HSE06 predicts that PtPdMg2Sr2Si4 (#21) ((100) biaxial strain, ε = +2.25%) (remark: without LO-TO splitting) has a highest optical phonon frequency at Γ of 371 cm⁻¹.
r2SCAN+D4 gives MgCsN3O6 (#146) (remark: without LO-TO splitting) a highest optical phonon frequency at Γ of 1421 cm⁻¹.
PBEsol predicts that CdMg3SeTe3 (R3m) (at 2 GPa) (remark: without LO-TO splitting) has a highest optical phonon frequency at Γ of 319 cm⁻¹.
r2SCAN predicts that ZnRu6Si (#123) (same cell size and shape as Fe6ZnSi) (remark: without LO-TO splitting) has a highest optical phonon frequency at Γ of 372 cm⁻¹.
HSE06 predicts that InScCu2O2Te2 (P4mm) (at 10 GPa) (remark: without LO-TO splitting) has a highest optical phonon frequency at Γ of 556 cm⁻¹.
PBEsol predicts that NbNaS2 (#194) (remark: without LO-TO splitting) has a highest optical phonon frequency at Γ of 420 cm⁻¹.
rVV10 gives W2ZrS5Se (#8) (remark: without LO-TO splitting) a highest optical phonon frequency at Γ of 405 cm⁻¹.
PET-OMat-S+D3(BJ) (machine-learned potential) predicts that Ga4InP5 (#119) (remark: without LO-TO splitting) has a highest optical phonon frequency at Γ of 380 cm⁻¹.